DFT results

According to HSE06 + Boltzmann transport with a constant mean free path, Nb2CP (P63/mmc) (r2SCAN structure) (remark: not checked against measurements) has a [ρ(B) − ρ(0)]/ρ(0) (orbital, B ⊥ J, mean of three axes, Bλ = 100 T nm) of 1.0 %, a [ρ(B) − ρ(0)]/ρ(0) (orbital, B ⊥ J, mean of three axes, Bλ = 1000 T nm) of 30 %, a longitudinal orbital magnetoresistance Δρ/ρ at Bℓ = 100 T nm, averaged over three axes of 0.38 % and a longitudinal orbital magnetoresistance Δρ/ρ at Bℓ = 1000 T nm, averaged over three axes of 12 %. According to r2SCAN-D4//ωB97X-D3(BJ), gaseous WSCl4 (name: tetrachlorosulfidotungsten) (remark: not checked against measurements; an electronic state is unsure) has an IE_v of 10.22 eV. At the r2SCAN+rVV10 level, an adsorbed tungsten cluster of 3 atoms on clean GaN(10-10) (lowest-energy structure found, unreacted with the surface) (remark: this method missed its lab check; rests on an intact structure that is metastable against reacting with the surface) shows a ΔE for detaching one adatom to infinite separation on the surface of 1.50 eV. At the HSE06 level, an O vacancy (charge +1; the missing O was bonded to 2 In and 1 Ga; nearest metals Ga at 1.8 Å, In at 2.0 Å, In at 2.9 Å, In at 3.3 Å and Zn at 3.3 Å) in amorphous In-Ga-Zn oxide (In:Ga:Zn = 3:1:1) (remark: not checked against measurements; a learned potential made the glass) shows an energy with respect to the mean of the two adjacent charge states (positive means this state is never stable) of 0.85 eV. According to PBEsol, rock salt AlN with Mg on 16.7% of the cation sites and Zr on 16.7% of the cation sites (stress-free, one quasi-random Al32Mg8Zr8N48 cell) (remark: the same calculation in r2SCAN+rVV10 missed its lab check) has an energy referenced to the wurtzite polymorph of 61.5 meV per formula unit. At the DD-r2SCAN level, the O vacancy neighboring a Zr atom occupying a Hf lattice site in m-hafnia (at the O site with 3 Hf neighbors (average distance 2.08 Å), spin moment 0 μB in the +2 charge state and 1 μB in the +1 charge state) (remark: the host also self-traps holes; such barriers missed their lab check, and real ones can be far lower) shows an E_b,p (classical, CC diagram, q = +1 before capture) of 1.79 eV and a Marcus hole-capture barrier, q = +1 of 1.52 eV. At the CCSD(T)//ωB97X-D3(BJ) level, the gas-phase dissociation SnFBr → SnF + Br (remark: not checked against measurements) shows a ΔE_diss(0 K) of 3.44 eV. At the HSE06 level, P on Se's site in free-standing monolayer SnSe (puckered) shows a most stable charge state for E_F at midgap of -1 e, a q_max (stable charge states) of 1 e and a most negative thermodynamically stable charge of -1 e. At the r²SCAN level, an O atom (bonded to 2 In and 2 Zn at 1.97 to 2.17 Å) in In-Ga-Zn oxide (amorphous, 4:2:3 metal atomic ratio) (no defects, quench #2) (remark: such values missed their lab check; a learned potential made the glass; the sign means little, as η is near 1) shows an electric quadrupole coupling constant C_Q of the O-17 nucleus of 2.09 MHz and a η_Q of 0.91. At the optB88-vdW//rev-vdW-DF2 level, SiF3(ads) → SiF2(ads) + F(ads) on the Rh(111) surface (remark: not checked against measurements) shows a reaction energy E_rxn, non-interacting separate adsorbates of 1.07 eV. According to B3LYP-D4/C-PCM, the second intermediate in the aqueous cleavage of the Si-N bond of Si(NH2)F2-NH2 (a cluster model of silicon nitride) by water (3 further explicit waters, in pure water, associative path; at this point: adduct) has a length of the Si–N bond to the leaving group of 1.762 angstrom, a d(Si–O) of the new bond of 1.722 angstrom and an entering group–reaction centre–leaving group bond angle of 114 deg. According to r2SCAN+rVV10, vacancy-compensated In-doped HfO2 (monoclinic, P21/c) with 6.25% In on cation sites and 1.56% vacancies on O sites (polar-phase (001) in-plane lattice, ε_∥ = 0%, this phase in its lowest-energy epitaxial orientation, single quasirandom Hf30In2O63 supercell) has a Born effective charge Z* of In (average) of 3.51 e, a Born effective charge Z* of Hf (average) of 5.11 e and a Born effective charge Z* of O (average) of -2.54 e.